Simulation summary

At the r²SCAN+rVV10 level, the band of the umbrella of CH3 bonded to Hf (one mode per cell) at the reacting site after the step O-H* + Hf(MeCp)2Me(OMe) → O-Hf(MeCp)Me(OMe)* + MeCpH on alpha-cristobalite SiO2 (101) surface carrying 4.9 × 10¹⁴ single silanols/cm² (1.6 nm² cell) (remark: not checked against measurements; the product may have lower forms) shows an I_IR per cell (E ⊥ surface) of 1.0 km/mol.